DFT results

At the r2SCAN+rVV10 level, Sb-doped zinc-blende GaN (4.17% of cations replaced) (fully relaxed Ga₄₆Sb₂N₄₈ supercell, one special quasi-random structure) (remark: not checked against measurements) shows an energy relative to the wurtzite phase of 19.2 meV per formula unit.